crystal; method; remark; result
gas-phase reaction MgCpEt → MgCp + Et; a collision-limit estimate on ωB97M-V//PBE0-D3(BJ); not checked against measurements; "log10 of an upper bound on the high-pressure rate constant in s⁻¹ (200 °C) -9.3; log10 of an upper bound on the high-pressure rate constant in s⁻¹ (300 °C) -4.5; log10 of an upper bound on the high-pressure rate constant in s⁻¹ (400 °C) -1.1"
gas-phase reaction [Ti(OEt)4]2 → 2 Ti(OEt)4; a collision-limit estimate on PBE0-D3(BJ); not checked against measurements; log10 of an upper bound on the high-pressure rate constant in s⁻¹ (200 °C) 11.4
gas-phase reaction ScCp2(nPr) → ScCp2 + nPr; a collision-limit estimate on ωB97M(2)//PBE0-D3(BJ); not checked against measurements; "log10 of an upper bound on the high-pressure rate constant in s⁻¹ (200 °C) -8.1; log10 of an upper bound on the high-pressure rate constant in s⁻¹ (300 °C) -3.1; log10 of an upper bound on the high-pressure rate constant in s⁻¹ (400 °C) 0.4"
the gas-phase reaction SiH3(NH2) → SiH2(NH2) + H; a collision-limit estimate on PBE0-D3(BJ); not checked against measurements; "log10 of an upper bound on the high-pressure rate constant in s⁻¹ (200 °C) -22.9; log10 of an upper bound on the high-pressure rate constant in s⁻¹ (300 °C) -16.0; log10 of an upper bound on the high-pressure rate constant in s⁻¹ (400 °C) -11.1"